Simulation summary

Within LDA, RhAl3 (Pm-3m) is found to have a DOS near E$_F$ (about ±0.2 eV) of 0.311 states/eV per atom, a Voigt–Reuss–Hill shear modulus of 51.93 GPa, a Hill-averaged Young's modulus of 140.0 GPa, a stiffness matrix element C11 of 224.3 GPa, a stiffness matrix element C12 of 118.3 GPa and a stiffness matrix element C44 of 51.22 GPa.
CsSnAs (P63mc) was studied in PBEsol+D3(BJ), where its formation enthalpy equals -0.43 eV per atom.
Ti$_2$AlCu intermetallic (P4mm) was studied in GGA-PBEsol, where its average electron speed at the Fermi level equals 2.401 10⁵ m/s, its Voigt–Reuss–Hill shear modulus equals 62.88 GPa, its Hill-averaged Young's modulus equals 162.1 GPa, its stiffness matrix element C11 equals 191.7 GPa, its stiffness matrix element C12 equals 67.88 GPa and its stiffness matrix element C13 equals 114.7 GPa.
CdZn3O4 (P-43m) was studied in PBE+D3(BJ), where its electron band mass equals 0.09 m_0.
Within GGA-PBEsol, ordered Ga$_{0.5}$Al$_{0.5}$N (P4/mmm) (in the unit cell of ScAlN$_2$) is found to have a computed direct band gap of 1.213 eV.
zinc silicon nitride (R3m) ((0001) biaxial strain, ε = -4.5%) was studied in HSE06@PBE, where its computed direct band gap equals 2.399 eV.
pyrite iron disulfide was studied in GGA-PBEsol, where its bulk modulus equals 183 GPa. Experimentally, it has a bulk modulus of 147.4 GPa (pyrite).
rock salt titanium nitride (+2.4% axial strain in the [001] direction) was studied in r²SCAN, where its ρλ perpendicular to the c-axis equals 5.966 10⁻¹⁶ Ω m², its ρλ along the c-axis equals 6.157 10⁻¹⁶ Ω m², its E$_{strained}$ − E$_{unstrained}$ equals 9.414 meV atom⁻¹ and its σ$_{uniaxial}$ (tensile > 0) equals 12.21 GPa.